Computed values

SrNiAs2 (space group Cmcm), (100) surface, 8.7 Å film by r2SCAN => γ_surf 0.89 J/m2
Ga5N2P2As (100) (space group Imm2), 7.3 Å thick by r2SCAN+SOC (remark: doubtful: it includes the strain energy of another functional's geometry) => γ_surf 0.85 J/m2
LaAuGe (11-20) (space group P-6m2), 11.0 Å thick by PET-MAD-S 1.6 (machine-learned potential) => γ_surf 1.19 J/m2
Fe3CoNi6 (010) (space group P21/m), 4.0 Å thick by HSE06 (remark: doubtful: it includes the strain energy of another functional's geometry) => γ_surf 1.87 J/m2
ordered Ba0.5Sr0.5Te (11-20) (space group R-3m), 9.6 Å thick by HSE03 (remark: doubtful: it includes the strain energy of another functional's geometry) => γ_surf 0.54 J/m2
Ti4Fe (100) (space group I4/m), 3.5 Å thick by PET-OMat-S (machine-learned potential) => γ_surf 2.03 J/m2
Ag4Al5 (100) (space group P-1), 16.1 Å thick by EAM (force field) => γ_surf 1.15 J/m2
Hf8Sn (100) (space group I4/mmm), 14.2 Å thick by OFR2 (remark: doubtful: it includes the strain energy of another functional's geometry) => γ_surf 2.15 J/m2
MgRuO4 (001) (space group P2/c), 5.0 Å thick by PBEsol => γ_surf 1.05 J/m2
ScZrTi2P2 (100) (space group I4mm), 3.7 Å thick by LDA (remark: doubtful: it includes the strain energy of another functional's geometry) => γ_surf 2.25 J/m2
Mg4IrPdIn2 (11-20) (space group P-6m2), 11.5 Å thick by r2SCAN => γ_surf 1.07 J/m2
CsO (110) (space group Cmce), 8.0 Å thick by PBEsol => γ_surf 0.22 J/m2
V7Co (space group I4/mmm), (100) surface, 6.2 Å film by MEAM (force field) => γ_surf 2.50 J/m2
TiNiSi (10-10) (space group P-62m), 20.9 Å thick by PBEsol => γ_surf 2.88 J/m2
NbSi2C3 (space group Imm2), (010) surface, 9.7 Å film by PET-OMat-S (machine-learned potential) => γ_surf 1.78 J/m2
ordered SnS0.2Te0.8 (11-20) (space group R-3m), 4.4 Å thick by HSE06 (remark: doubtful: it includes the strain energy of another functional's geometry) => γ_surf 0.11 J/m2
Rb2MgFeH6 (11-20) (space group P-3m1), 11.9 Å thick by LDA (remark: doubtful: it includes the strain energy of another functional's geometry) => γ_surf 0.36 J/m2
NbNiB2 (001) (space group Pnma), 12.2 Å thick by vdW-DF3-opt2 (remark: doubtful: it includes the strain energy of another functional's geometry) => γ_surf 3.31 J/m2
AgZn2Ga (11-20) (space group R3m), 4.4 Å thick by HSE06 (remark: doubtful: it includes the strain energy of another functional's geometry) => γ_surf 0.75 J/m2
AcOBr (100) (space group P4/nmm), 10.7 Å thick by PBEsol => γ_surf 0.70 J/m2
Cs2LuAgF6 (110) (space group Fm-3m), 6.4 Å thick by r2SCAN => γ_surf 0.33 J/m2
YScSi (001) (space group I4/mmm), 7.6 Å thick by r2SCAN => γ_surf 0.98 J/m2
SrIn5 (10-10) (space group P6/mmm), 4.5 Å thick by PBEsol => γ_surf 0.64 J/m2
Mg5Pd4Sn (110) (space group P4/mmm), 4.4 Å thick by BEEF-vdW (remark: doubtful: it includes the strain energy of another functional's geometry) => γ_surf 0.94 J/m2